Simulation summary

[GGA-PBEsol] W3Mo3Ta2 in Pmmm, 1/1 superlattice: density of states within about 0.4 eV of the Fermi level = 0.434 states/eV per atom, shear modulus (Hill average) = 123.4 GPa, Young's modulus (Hill average) = 322.7 GPa, Poisson's ratio (Hill average) = 0.307, longitudinal speed of sound in a polycrystal = 5.327 km/s, transverse speed of sound in a polycrystal = 2.808 km/s